Simulation summary

## germanium-doped Hf0.5Zr0.5O2 in the polar Pca2_1 phase, Ge on 6.25% of cation sites, (111) film at 0% biaxial strain, one quasi-random Hf15Zr15Ge2O64 cell, single domain, axis 1 the long one and 3 along the polarization as counted from fluorite
LDA results
remark: not checked against measurements
C44: 86 GPa
C55: 81 GPa
C66: 121 GPa

## polar Pca2₁ phase of ZrO2 with 12.5 cat.% Gd and compensating vacancies on 3.12% of O sites, (001) film at 0% biaxial strain, one quasi-random Zr28Gd4O62 cell, single domain, axis 1 the long one and 3 along the polarization as counted from fluorite
GGA-PBEsol results
remark: not checked against measurements; a more distorted form of the stress-free polar phase is lower
C44: 66 GPa
C55: 63 GPa
C66: 93 GPa

## Sc,Cl-codoped polar orthorhombic ZrO2 (Pca2₁) with Sc on 3.12% of cation sites and Cl on 1.56% of anion sites, stress-free, one quasi-random Zr31ScO63Cl cell, single domain, axis 1 the long one and 3 along the polarization as counted from fluorite
r²SCAN results
remark: not checked against measurements
C44: 83 GPa
C55: 80 GPa
C66: 117 GPa

## polar Pca2₁ phase of HfO2 with 12.5 cat.% La and compensating vacancies on 3.12% of O sites, stress-free, one quasi-random Hf28La4O62 cell, single domain, axis 1 the long one and 3 along the polarization as counted from fluorite
r²SCAN results
remark: not checked against measurements
C44: 72 GPa
C55: 50 GPa
C66: 84 GPa

## polar Pca2₁ phase of Hf0.5Zr0.5O2 with 3.12 cat.% Ca and compensating vacancies on 1.56% of O sites, (001) film at +3% biaxial strain, one quasi-random Zr16Hf15CaO63 cell, single domain, axis 1 the long one and 3 along the polarization as counted from fluorite
LDA results
remark: not checked against measurements
C44: 79 GPa
C55: 64 GPa
C66: 94 GPa

## polar Pca2₁ phase of ZrO2 with 6.25 cat.% Y and compensating vacancies on 1.56% of O sites, (001) film at +1% biaxial strain, one quasi-random Zr30Y2O63 cell, single domain, axis 1 the long one and 3 along the polarization as counted from fluorite
r2SCAN+rVV10 results
remark: not checked against measurements
C44: 79 GPa
C55: 70 GPa
C66: 101 GPa

## polar Pca2₁ phase of HfO2 with 3.12 cat.% Mn and compensating vacancies on 1.56% of O sites, stress-free, one quasi-random Hf31MnO63 cell, single domain, axis 1 the long one and 3 along the polarization as counted from fluorite
GGA-PBEsol results
remark: not checked against measurements
C44: 84 GPa
C55: 84 GPa
C66: 122 GPa

## polar orthorhombic (Pca21) Hf0.5Zr0.5O2 with Ge on 6.25% of the cation sites and Ti on 6.25% of the cation sites, stress-free, one quasi-random Hf14Zr14Ge2Ti2O64 cell, single domain, axis 1 the long one and 3 along the polarization as counted from fluorite
HSE results
remark: not checked against measurements; the polar phase is strongly distorted
C44: 75 GPa
C55: 21 GPa
C66: 79 GPa